Ba3MnS5 in I4/mcm was studied in r²SCAN+rVV10, where its root-mean-square displacement of Ba along one axis at 0 K equals 0.042 Å, its root-mean-square displacement of Mn along one axis at 0 K equals 0.045 Å and its root-mean-square displacement of S along one axis at 0 K equals 0.060 Å.

MnCrF4 in P2_1/c, monoclinic was studied in r²SCAN+U, where its root-mean-square displacement of Mn along one axis at 0 K equals 0.046 Å, its root-mean-square displacement of Cr along one axis at 0 K equals 0.046 Å and its root-mean-square displacement of F along one axis at 0 K equals 0.068 Å.

Within r²SCAN+rVV10, Ba3Mg2As4 in C2/m, monoclinic is found to have a root-mean-square displacement of Ba along one axis at 0 K of 0.041 Å, a root-mean-square displacement of Mg along one axis at 0 K of 0.058 Å and a root-mean-square displacement of As along one axis at 0 K of 0.045 Å.

La2CoPtO6 in P21/c was studied in r²SCAN+U, where its root-mean-square displacement of La along one axis at 0 K equals 0.034 Å, its root-mean-square displacement of Co along one axis at 0 K equals 0.039 Å, its root-mean-square displacement of Pt along one axis at 0 K equals 0.026 Å and its root-mean-square displacement of O along one axis at 0 K equals 0.057 Å.

calcium ferrite-type CaAl2O4 was studied in r2SCAN, where its root-mean-square displacement of Ca along one axis at 0 K equals 0.041 Å, its root-mean-square displacement of Al along one axis at 0 K equals 0.042 Å and its root-mean-square displacement of O along one axis at 0 K equals 0.049 Å.

Within r2SCAN, Zn3Sn2O7 in Cmc21 is found to have a root-mean-square displacement of Zn along one axis at 0 K of 0.043 Å, a root-mean-square displacement of Sn along one axis at 0 K of 0.030 Å and a root-mean-square displacement of O along one axis at 0 K of 0.055 Å.

Within r2SCAN, ThOs2Si2 in I4/mmm is found to have a root-mean-square displacement of Th along one axis at 0 K of 0.030 Å, a root-mean-square displacement of Os along one axis at 0 K of 0.027 Å and a root-mean-square displacement of Si along one axis at 0 K of 0.043 Å.

Within r²SCAN+U, Ba2CaCuCr2F14 in C2/c is found to have a root-mean-square displacement of Ba along one axis at 0 K of 0.039 Å, a root-mean-square displacement of Ca along one axis at 0 K of 0.048 Å, a root-mean-square displacement of Cu along one axis at 0 K of 0.043 Å, a root-mean-square displacement of Cr along one axis at 0 K of 0.040 Å and a root-mean-square displacement of F along one axis at 0 K of 0.065 Å.

Within r2SCAN, SrZrSi2O7 in P2_1/c, monoclinic is found to have a root-mean-square displacement of Sr along one axis at 0 K of 0.043 Å, a root-mean-square displacement of Zr along one axis at 0 K of 0.033 Å, a root-mean-square displacement of Si along one axis at 0 K of 0.041 Å and a root-mean-square displacement of O along one axis at 0 K of 0.058 Å.

Sr6CaHf(BO3)6 in R-3, rhombohedral was studied in r2SCAN, where its root-mean-square displacement of Sr along one axis at 0 K equals 0.042 Å, its root-mean-square displacement of Ca along one axis at 0 K equals 0.047 Å, its root-mean-square displacement of Hf along one axis at 0 K equals 0.029 Å, its root-mean-square displacement of B along one axis at 0 K equals 0.053 Å and its root-mean-square displacement of O along one axis at 0 K equals 0.061 Å.

Within r2SCAN, thallium pentaphosphide in Pmc2_1, orthorhombic is found to have a root-mean-square displacement of Tl along one axis at 0 K of 0.053 Å and a root-mean-square displacement of P along one axis at 0 K of 0.054 Å.

CsTiI3 in C2/c, monoclinic was studied in r²SCAN+U+rVV10, where its root-mean-square displacement of Cs along one axis at 0 K equals 0.058 Å, its root-mean-square displacement of Ti along one axis at 0 K equals 0.052 Å and its root-mean-square displacement of I along one axis at 0 K equals 0.049 Å.

half-Heusler NiZnSb was studied in r2SCAN, where its root-mean-square displacement of Ni along one axis at 0 K equals 0.044 Å, its root-mean-square displacement of Zn along one axis at 0 K equals 0.047 Å and its root-mean-square displacement of Sb along one axis at 0 K equals 0.035 Å.

TlSr2NbO6 in P2_1/c, monoclinic was studied in r2SCAN, where its root-mean-square displacement of Tl along one axis at 0 K equals 0.029 Å, its root-mean-square displacement of Sr along one axis at 0 K equals 0.042 Å, its root-mean-square displacement of Nb along one axis at 0 K equals 0.032 Å and its root-mean-square displacement of O along one axis at 0 K equals 0.062 Å.

Within r2SCAN, NiAs-type chromium monoantimonide in P6_3/mmc, hexagonal is found to have a root-mean-square displacement of Cr along one axis at 0 K of 0.043 Å and a root-mean-square displacement of Sb along one axis at 0 K of 0.036 Å.

Within r²SCAN+rVV10, Rb3Cu2Cl7 in Ccce, orthorhombic is found to have a root-mean-square displacement of Rb along one axis at 0 K of 0.055 Å, a root-mean-square displacement of Cu along one axis at 0 K of 0.050 Å and a root-mean-square displacement of Cl along one axis at 0 K of 0.063 Å.

YBiFe2O6 in R3 was studied in r²SCAN+U, where its root-mean-square displacement of Y along one axis at 0 K equals 0.038 Å, its root-mean-square displacement of Bi along one axis at 0 K equals 0.031 Å, its root-mean-square displacement of Fe along one axis at 0 K equals 0.039 Å and its root-mean-square displacement of O along one axis at 0 K equals 0.057 Å.

spinel MnFe2O4 in Fd-3m was studied in r²SCAN+U, where its root-mean-square displacement of Mn along one axis at 0 K equals 0.042 Å, its root-mean-square displacement of Fe along one axis at 0 K equals 0.040 Å and its root-mean-square displacement of O along one axis at 0 K equals 0.053 Å.

Within r2SCAN, Na3OsH7 in P4_2/mnm, tetragonal is found to have a root-mean-square displacement of Na along one axis at 0 K of 0.075 Å, a root-mean-square displacement of Os along one axis at 0 K of 0.035 Å and a root-mean-square displacement of H along one axis at 0 K of 0.149 Å.

green phase Y-211 was studied in r2SCAN, where its root-mean-square displacement of Ba along one axis at 0 K equals 0.037 Å, its root-mean-square displacement of Y along one axis at 0 K equals 0.034 Å, its root-mean-square displacement of Cu along one axis at 0 K equals 0.038 Å and its root-mean-square displacement of O along one axis at 0 K equals 0.058 Å.

Within r2SCAN, Ba2HfTiO6 in P4mm is found to have a root-mean-square displacement of Ba along one axis at 0 K of 0.035 Å, a root-mean-square displacement of Hf along one axis at 0 K of 0.027 Å, a root-mean-square displacement of Ti along one axis at 0 K of 0.038 Å and a root-mean-square displacement of O along one axis at 0 K of 0.058 Å.

Within r²SCAN+rVV10, Cu2Ga2Te3Se in C2, monoclinic is found to have a root-mean-square displacement of Cu along one axis at 0 K of 0.051 Å, a root-mean-square displacement of Ga along one axis at 0 K of 0.045 Å, a root-mean-square displacement of Te along one axis at 0 K of 0.038 Å and a root-mean-square displacement of Se along one axis at 0 K of 0.042 Å.

Within r2SCAN, Ca5Ge3H in I4/mcm, tetragonal is found to have a root-mean-square displacement of Ca along one axis at 0 K of 0.056 Å, a root-mean-square displacement of Ge along one axis at 0 K of 0.046 Å and a root-mean-square displacement of H along one axis at 0 K of 0.144 Å.

Within r2SCAN, ZnCN2 in R-3m is found to have a root-mean-square displacement of Zn along one axis at 0 K of 0.045 Å, a root-mean-square displacement of C along one axis at 0 K of 0.056 Å and a root-mean-square displacement of N along one axis at 0 K of 0.062 Å.

Within r2SCAN, Cu3Cr8SnS16 in R3m, rhombohedral is found to have a root-mean-square displacement of Cu along one axis at 0 K of 0.047 Å, a root-mean-square displacement of Cr along one axis at 0 K of 0.042 Å, a root-mean-square displacement of Sn along one axis at 0 K of 0.036 Å and a root-mean-square displacement of S along one axis at 0 K of 0.048 Å.

Within r2SCAN, L10 iron palladium is found to have a root-mean-square displacement of Fe along one axis at 0 K of 0.044 Å and a root-mean-square displacement of Pd along one axis at 0 K of 0.035 Å.

YAgTe2 in P-421m was studied in r²SCAN+rVV10, where its root-mean-square displacement of Ag along one axis at 0 K equals 0.053 Å, its root-mean-square displacement of Y along one axis at 0 K equals 0.043 Å and its root-mean-square displacement of Te along one axis at 0 K equals 0.040 Å.

Within r2SCAN, TlCuZrSe3 in Cmcm is found to have a root-mean-square displacement of Tl along one axis at 0 K of 0.049 Å, a root-mean-square displacement of Cu along one axis at 0 K of 0.053 Å, a root-mean-square displacement of Zr along one axis at 0 K of 0.043 Å and a root-mean-square displacement of Se along one axis at 0 K of 0.043 Å.

ZnInAlTe2Se2 in P1, triclinic was studied in r²SCAN+rVV10, where its root-mean-square displacement of Zn along one axis at 0 K equals 0.050 Å, its root-mean-square displacement of In along one axis at 0 K equals 0.042 Å, its root-mean-square displacement of Al along one axis at 0 K equals 0.054 Å, its root-mean-square displacement of Te along one axis at 0 K equals 0.040 Å and its root-mean-square displacement of Se along one axis at 0 K equals 0.045 Å.

Within r2SCAN, Na2PdS2 in Cmc2_1, orthorhombic is found to have a root-mean-square displacement of Na along one axis at 0 K of 0.073 Å, a root-mean-square displacement of Pd along one axis at 0 K of 0.038 Å and a root-mean-square displacement of S along one axis at 0 K of 0.054 Å.

Ca3YRhO6 in R-3c, rhombohedral was studied in r2SCAN, where its root-mean-square displacement of Ca along one axis at 0 K equals 0.048 Å, its root-mean-square displacement of Y along one axis at 0 K equals 0.034 Å, its root-mean-square displacement of Rh along one axis at 0 K equals 0.030 Å and its root-mean-square displacement of O along one axis at 0 K equals 0.058 Å.

CuZnPtO4 in Imma, orthorhombic was studied in r2SCAN, where its root-mean-square displacement of Cu along one axis at 0 K equals 0.039 Å, its root-mean-square displacement of Zn along one axis at 0 K equals 0.041 Å, its root-mean-square displacement of Pt along one axis at 0 K equals 0.025 Å and its root-mean-square displacement of O along one axis at 0 K equals 0.051 Å.